Calculated properties

crystal, symmetry, system, method, remark, result, measured
cubic Ba₂RuBiO₆, "Fm3̄m, no. 225", -, MVS, not the ground state, harmonic mean of the directional hole effective masses 0.216 m_0; maximum site-projected spin moment 2.230 μ_B, -
C7H5N, Pc, -, r²SCAN+D3(BJ)-ATM, doubtful, harmonic mean of the directional hole effective masses 6.218 m_0, -
orthorhombic lanthanum yttrium oxide, "Imma, no. 74", "(100) biaxial strain, ε_∥ = +2%, ε_⊥ = 0", r2SCAN meta-GGA, -, "harmonic mean of the directional hole effective masses 1.157 m_0; ΔE vs. the undeformed cell 12.25 meV per atom; average in-plane normal stress (+ tensile, − compressive) 6.394 GPa", -
C10H10O4S2, P-1, -, SCAN, -, harmonic mean of the directional hole effective masses 1.684 m_0, -
tetragonal lithium hexafluorotitanate, "P4₂/mnm, no. 136", "(100) biaxial strain, ε_∥ = +2.4%, ε_⊥ = 0", r2SCAN meta-GGA, -, "harmonic mean of the directional hole effective masses 3.831 m_0; ΔE vs. the undeformed cell 3.561 meV per atom; average in-plane normal stress (+ tensile, − compressive) 2.994 GPa", -
monoclinic AlGa₃S₄Cl₄, "Cm, no. 8", -, r²SCAN+D3(BJ), doubtful, harmonic mean of the directional hole effective masses 1.818 m_0, -
tetragonal MgCu₂F₁₂, "P4̄m2, no. 115", -, r²SCAN+rVV10, -, harmonic mean of the directional hole effective masses 1.927 m_0, -
monoclinic Hf₂PtS₂Se₄, "Cm, no. 8", -, rev-vdW-DF2, -, harmonic mean of the directional hole effective masses 0.403 m_0, -
tetragonal zinc orthotitanate, -, "(001) biaxial strain, ε_∥ = +1.5%, ε_⊥ = 0", r2SCAN meta-GGA, doubtful, harmonic mean of the directional hole effective masses 2.112 m_0, -
tetragonal Ga₄C₂SSe, "I4̄, no. 82", lattice fixed to that of Al₄C₂SSe, MS2, -, harmonic mean of the directional hole effective masses 0.306 m_0, -
monoclinic Sr₃TeS₆, "C2/m, no. 12", -, r2SCAN meta-GGA, doubtful: the gap is so narrow that the bands may be inverted, harmonic mean of the directional hole effective masses 1.450 m_0, -
CaMn3SiGe3O12, R-3, -, r2SCAN meta-GGA, not the ground state; doubtful, harmonic mean of the directional hole effective masses 7.356 m_0, -
M'-yttrium tantalate, -, strained +1.2% in shear between [010] and [001], r2SCAN meta-GGA, -, harmonic mean of the directional hole effective masses 1.895 m_0; ΔE vs. the undeformed cell 0.365 meV per atom; shearing stress (τ) 0.795 GPa, -
monoclinic tin(IV) fluoride, "C2/c, no. 15", pressurized to 3 GPa, mBJ, doubtful, harmonic mean of the directional hole effective masses 4.499 m_0, -
orthorhombic Li₂NaTaSe₂S₂, "Fmm2, no. 42", -, r2SCAN meta-GGA, -, harmonic mean of the directional hole effective masses 1.212 m_0, -
Kr, Fm-3m, at 2 GPa, HISS, doubtful, harmonic mean of the directional hole effective masses 1.388 m_0, -
monoclinic RbKAgP, "P2₁/m, no. 11", -, r2SCAN meta-GGA, doubtful, harmonic mean of the directional hole effective masses 2.727 m_0, -
carbon dioxide phase III, -, pressurized to 1 GPa, rVV10, -, harmonic mean of the directional hole effective masses 2.523 m_0, -
monoclinic carbon, "C2/m, no. 12", uniaxially strained by +1% along [100], SCC-DFTB (tight binding), -, harmonic mean of the directional hole effective masses 0.720 m_0, "C (diamond, Fd-3m): hole mass 1.1 m_e (single crystal, 1e+16 carriers per cm³, 300 K, type IIb, p-type, optical)"
tetragonal CsSrBi, "P4/nmm, no. 129", pressurized to 2 GPa, PBEsol+D3(BJ), -, harmonic mean of the directional hole effective masses 0.613 m_0, -
CH7Ga3O, P-1, -2.4% biaxial strain in the (010) plane, rVV10, doubtful, harmonic mean of the directional hole effective masses 1.102 m_0, -
orthorhombic Ti₂SiGeO₈, "Pmma, no. 51", -, DFT (PBEsol), -, harmonic mean of the directional hole effective masses 1.758 m_0, -
monoclinic CaPtP₆, "C2/m, no. 12", -, r2SCAN meta-GGA, -, harmonic mean of the directional hole effective masses 0.430 m_0; isotropic shear modulus μ (Hill approximation) 28.02 GPa; Hill Young's modulus E_H 71.21 GPa; polycrystalline Poisson's ratio ν (Hill average) 0.271; longitudinal sound speed in the polycrystalline material 4.610 km/s, -
monoclinic W₂Mo₂Se₃Te₅, "Cm, no. 8", -, r²SCAN+rVV10, -, harmonic mean of the directional hole effective masses 1.191 m_0, -